DFT results

r2SCAN on r2SCAN+rVV10 geometries run on non-crystalline GeSe, reaction Ge-Se + HF → Ge-F + H-Se of one molecule with one Ge-Se bond, site selected for a low-lying product state, Ge–Se distance 2.4 Å, first shell of 4 Se for the attacked Ge and 2 Ge for the leaving Se, Ge–Se–Ge = 94° (remark: barely checked against measurements; a learned potential made the glass; other bonds change too; probably about 0.2 eV too low, to judge by coupled cluster on molecules) finished: relative TS energy ΔETS (w.r.t. the gas-phase reactant and guest-free glass) = 0.75 eV, ETS − E(lowest state of the molecule beside the bond) = 0.80 eV
transition-state theory with Eckart tunneling on PBE0-D3(BJ)//ωB97X-D3(BJ) run on gas-phase reaction Rh(hfac)(CO)2 + NH3 → RhH(hfac)(NH2)(CO)2, hfac: hexafluoroacetylacetonate (remark: the same calculation in ωB97M-V missed its lab check on rates; may be far slower at low pressure) finished: log10 of the bimolecular rate constant in cm³/(molecule·s) at 100 °C (high-pressure limit) = -36.2, log10 of the bimolecular rate constant in cm³/(molecule·s) at 200 °C (high-pressure limit) = -31.4, log10 of the bimolecular rate constant in cm³/(molecule·s) at 300 °C (high-pressure limit) = -28.2, log10 of the bimolecular rate constant in cm³/(molecule·s) at 400 °C (high-pressure limit) = -25.9
DFT-PBEsol run on GaN (wurtzite), Be content 4.17% and Sn content 4.17% of cation sites, stress-free, single Ga44Be2Sn2N48 special quasirandom structure, collective polarization reversal through the hexagonal-BN-like intermediate (remark: not checked against measurements) finished: polarization switching barrier = 444.9 meV per formula unit, E_reversed − E_initial (dopants fixed in place) = 0.0 meV per formula unit, spontaneous polarisation along c, taken as half the switched charge = 133.8 μC cm⁻²
optB88-vdW//rev-vdW-DF2 run on the reaction MoNBr2* → MoBr2* + N* on Mo/N-terminated β-Mo2N(001) (remark: the same calculation in rev-vdW-DF2 missed its lab check; a lower path, on which other bonds change too, may exist; a much lower path may exist) finished: reaction barrier measured from the adsorbed reactant = 1.26 eV